Calculated properties

zinc metavanadate (space group C2/c), neutral vacancy on the vanadium sublattice (v(V)); r2SCAN+U; change of the net moment by a vacancy: 1 μB
BiSb2Te3 (space group P-3m1), neutral vacancy on the tellurium sublattice (VTe); r2SCAN+rVV10; change of the net moment by a vacancy: 0.00 μB
AlFeF5 (space group Immm), neutral vacancy on the iron sublattice (VFe); r2SCAN+U; change of the net moment by a vacancy: 6 μB
C15 Laves phase Pd2Ba (space group Fd-3m), neutral vacancy on the palladium sublattice (VPd); r²SCAN; change of the net moment by a vacancy: 0.00 μB
Co5O8 (space group F-43m), neutral vacancy on the oxygen sublattice (VO); r²SCAN; change of the net moment by a vacancy: -0.02 μB
Sr2ErMoO6 (space group P21/c), neutral O vacancy; r²SCAN (remark: 4f moments left out); change of the net moment by a vacancy: 2 μB
ZrUN2 (space group R-3m), neutral vacancy on the nitrogen sublattice (VN); r²SCAN; change of the net moment by a vacancy: 0.84 μB
WZr3N6 (space group Cmc2_1), neutral vacancy on the tungsten sublattice (VW); r2SCAN+rVV10; change of the net moment by a vacancy: 0.00 μB
Al2CuIr (space group Cmme), neutral vacancy on the copper sublattice (VCu); r²SCAN; change of the net moment by a vacancy: 0.00 μB
Pt3ZnO6 (space group Cmmm), neutral vacancy on the oxygen sublattice (VO); r²SCAN; change of the net moment by a vacancy: 0.00 μB
cadmium indium sulfide (space group Fd-3m), neutral vacancy on the cadmium sublattice (VCd); r²SCAN; change of the net moment by a vacancy: 0.00 μB
RuMgLaBaO6 (space group R3), neutral vacancy on the oxygen sublattice (VO); r²SCAN; change of the net moment by a vacancy: 1.65 μB
RuTeSe (space group P213), neutral Te vacancy; r2SCAN+rVV10; change of the net moment by a vacancy: 0.00 μB
calcite-type indium borate (space group R-3c), neutral vacancy on the oxygen sublattice (VO); r2SCANh; change of the net moment by a vacancy: 0.00 μB
Li2TeS3 (space group P2_1/c), neutral vacancy on the sulfur sublattice (VS); r²SCAN; change of the net moment by a vacancy: 0.00 μB
aragonite-type lanthanum borate, neutral vacancy on the lanthanum sublattice (VLa); r²SCAN; change of the net moment by a vacancy: 1 μB
AlAu4Cu3 (space group I4/mmm), neutral vacancy on the copper sublattice (VCu); r²SCAN; change of the net moment by a vacancy: 0.00 μB
Ti3ScN4 (space group Cmmm), neutral vacancy on the nitrogen sublattice (VN); r²SCAN; change of the net moment by a vacancy: 0.00 μB
BaPt2Ga3 (space group Cmcm), neutral Ga vacancy; r²SCAN; change of the net moment by a vacancy: 0.00 μB
tricalcium silicate (space group P6_3mc), neutral vacancy on the silicon sublattice (VSi); r²SCAN; change of the net moment by a vacancy: 2 μB
AgSc3N (space group C2/c), neutral vacancy on the nitrogen sublattice (VN); r²SCAN; change of the net moment by a vacancy: 0.00 μB
MgCdGe2As4 (space group I-4), neutral Cd vacancy; r2SCAN+rVV10; change of the net moment by a vacancy: 0.00 μB
CdPd2 (space group Pnma), neutral vacancy on the palladium sublattice (VPd); r²SCAN; change of the net moment by a vacancy: 0.00 μB
GaAlN2 (space group P3m1), neutral Al vacancy; r²SCAN; change of the net moment by a vacancy: 3 μB